Simulation summary

formula  case  functional  remark  result
Si(100)-(2×1), with one H on each dimer atom, then modified (added HCl: 3.4 per nm²)  recoil ejection of Cl from the surface, kick along the outward normal to the Cl atom, which has 1 Cl-Si bond to the surface and is outermost, 1.18 nm² cell at 0 K, one trajectory after a recoil of 4.685 eV  r2SCAN molecular dynamics  -  atomic-sphere magnetic moment of the Cl at t = 10.31 fs 0.00 Bohr magnetons; atomic-sphere magnetic moment of the Cl at t = 22.53 fs 0.00 Bohr magnetons; atomic-sphere magnetic moment of the Cl at t = 37.93 fs 0.00 Bohr magnetons; atomic-sphere magnetic moment of the Cl at t = 59.93 fs 0.00 Bohr magnetons; atomic-sphere magnetic moment of the Cl at t = 136.93 fs 0.07 Bohr magnetons
initially bare Cu(110), then modified (added Cl: 8.4 per nm²)  recoil ejection of Cl from the surface, kick along the outward normal to the Cl atom, which has 2 Cl-Cu bonds to the surface and is outermost, 0.72 nm² cell at 0 K, one trajectory after a recoil of 4.011 eV  r2SCAN molecular dynamics  -  atomic-sphere magnetic moment of the Cl at t = 13.13 fs 0.00 Bohr magnetons; atomic-sphere magnetic moment of the Cl at t = 24.88 fs 0.00 Bohr magnetons; atomic-sphere magnetic moment of the Cl at t = 42.28 fs 0.00 Bohr magnetons; atomic-sphere magnetic moment of the Cl at t = 64.49 fs 0.00 Bohr magnetons
β-Si3N4(0001) with 6.0 Cl and 6.0 NH per nm²  recoil ejection of Cl from the surface, 1.50 nm² slab at 0 K, outermost Cl with 1 bond to substrate Si, launched at 5.867 eV along the outward normal, single run  r2SCAN molecular dynamics  the fragment may still share charge with the slab where its flight was stopped  atomic-sphere magnetic moment of the Cl at t = 10.3 fs 0.00 Bohr magnetons; atomic-sphere magnetic moment of the Cl at t = 20.8 fs 0.00 Bohr magnetons; atomic-sphere magnetic moment of the Cl at t = 32.8 fs 0.00 Bohr magnetons; atomic-sphere magnetic moment of the Cl at t = 46.3 fs 0.00 Bohr magnetons; atomic-sphere magnetic moment of the Cl at t = 64.3 fs 0.31 Bohr magnetons